First-principles data

We ran DFT (PBEsol) on Ag<sub>3</sub>AuK<sub>4</sub>S<sub>8</sub>Zr<sub>2</sub> (C2, no. 5) and found that its electron effective mass is 0.36 m_0.
When YSc2Ga2N5 (R3m) is calculated with DFT (r2SCAN), the electron effective mass is 0.45 m_0.
When CdF<sub>6</sub>Pt (P-31c, no. 163) is calculated with hybrid DFT (HSE06), the electron effective mass is 1.41 m_0.
When ordered Mg<sub>0.25</sub>Cd<sub>0.5</sub>Hg<sub>0.25</sub>S<sub>0.25</sub>Te<sub>0.75</sub> (Pm, no. 6) is calculated with r2SCAN+rVV10, the electron effective mass is 0.08 m_0.
We ran vdW-DF on Hf<sub>2</sub>LiO<sub>6</sub>Sc (R3, no. 146) (with the lattice vectors of LiScPb<sub>2</sub>O<sub>6</sub>) and found that its electron effective mass is 2.31 m_0.
When Ba<sub>2</sub>BiO<sub>6</sub>Ta (C2/m, no. 12) is calculated with hybrid DFT (HSE06), the electron effective mass is 0.48 m_0.
We ran DFT (PBEsol) on Ca<sub>6</sub>SSe<sub>3</sub>Te<sub>2</sub> (C2/m, no. 12) (remark: doubtful) and found that its electron effective mass is 0.36 m_0.
We ran r2SCAN+D3(BJ) on C<sub>6</sub>H<sub>10</sub>S<sub>6</sub> (C2, no. 5) (at p = 6 GPa) and found that its electron effective mass is 1.46 m_0.
When NaCaTlSi (F-43m) is calculated with EV93 (remark: doubtful), the electron effective mass is 0.15 m_0.
We ran HLE17 on TeZn (P6<sub>4</sub>22, no. 181) ((11-20) biaxial strain, ε = -1.2%) and found that its electron effective mass is 0.09 m_0. When unstrained TeZn (F-43m) is measured, the electron mass is 0.12 m_e (average weighted mass).
When C<sub>6</sub>H<sub>3</sub>F<sub>3</sub> (C2/c, no. 15) (at p = 3 GPa) is calculated with r2SCAN+D3(BJ), the electron effective mass is 2.58 m_0.
We ran DFT (r2SCAN) on FLiO<sub>2</sub>Se (P2<sub>1</sub>/m, no. 11) and found that its electron effective mass is 2.38 m_0.
We ran r2SCAN+SOC on C<sub>4</sub>H<sub>7</sub>BrINTe<sub>2</sub> (Cc, no. 9) (uniaxial [001] strain of +2%, laterally clamped) (remark: doubtful: a control may not isolate what it is meant to, or may not be quite as described) and found that its electron effective mass is 4.20 m_0.
We ran mBJ on O<sub>3</sub>SnSr (Imma, no. 74) ((100) biaxial strain, ε = -2%) and found that its electron effective mass is 0.38 m_0.
We ran r2SCAN+D3(BJ)-ATM on C6H5NO3 (P21/m) (at 4 GPa) and found that its electron effective mass is 1.44 m_0.
When rhombohedral AlLaO<sub>3</sub> (R-3c, no. 167) is calculated with DFT (r2SCAN), the electron effective mass is 0.71 m_0.
We ran LMBJ on CsYCdCl6 (P312) (remark: doubtful) and found that its electron effective mass is 2.60 m_0.
We ran hybrid DFT (HSE06) on MgK2SnS4 (P-42m) and found that its electron effective mass is 0.35 m_0.
We ran hybrid DFT (HSE06) on Br<sub>2</sub>CsH (I4/mcm, no. 140) ([110], [001] shear strain component = +1.5%) and found that its electron effective mass is 0.37 m_0.
We ran DFT (PBEsol) on In<sub>4</sub>P<sub>4</sub>SeZn (R3m, no. 160) and found that its electron effective mass is 0.05 m_0.
We ran DFT (PBEsol) on H<sub>7</sub>SrTa (P2<sub>1</sub>/m, no. 11) (remark: doubtful: two programs disagree under PBEsol) and found that its electron effective mass is 2.31 m_0.
When Ag<sub>2</sub>SSe<sub>2</sub>Si (Cmc2<sub>1</sub>, no. 36) is calculated with DFT (r2SCAN), the electron effective mass is 0.19 m_0.
We ran DFT (PBEsol) on Ba2Y2O4IBr (P4mm) and found that its electron effective mass is 0.55 m_0.
When Be<sub>3</sub>CdHg<sub>3</sub>S<sub>7</sub> (R3m, no. 160) (uniaxial [0001] strain of +1%, laterally clamped) is calculated with DFT (r2SCAN), the electron effective mass is 0.15 m_0.
When SiI3F (Pnma) (at 4.5 GPa) is calculated with rVV10 (remark: doubtful), the electron effective mass is 0.65 m_0.
We ran SCAN on Ta2NbVO10 (Cm) (remark: doubtful) and found that its electron effective mass is 0.70 m_0.
When MgHg2ZnTe4 (P-4m2) (+1% uniaxial strain along [001], other dimensions held) is calculated with DFT (PBEsol) (remark: doubtful: the gap is so narrow that the bands may be inverted), the electron effective mass is 0.03 m_0.
We ran mBJ on CMgZn (P4<sub>2</sub>22, no. 93) and found that its electron effective mass is 0.16 m_0.
When Ga5AlSb4As2 (Cm) is calculated with DFT (r2SCAN), the electron effective mass is 0.04 m_0.
We ran vdW-DF2 on Si3Ge5O16 (P1) (at 6 GPa) and found that its electron effective mass is 0.45 m_0.
When guanajuatite (Bi<sub>2</sub>Se<sub>3</sub>) ((001) biaxial strain, ε = +1.5%) is calculated with LAK, the electron effective mass is 0.32 m_0. When unstrained Bi2Se3 (trigonal, R-3m) is measured, the electron mass is 0.15 m_e (density-of-states).
We ran r2SCAN+D3(BJ) on Cl (Cmce, no. 64) (at p = 1.5 GPa) (remark: doubtful) and found that its electron effective mass is 3.27 m_0.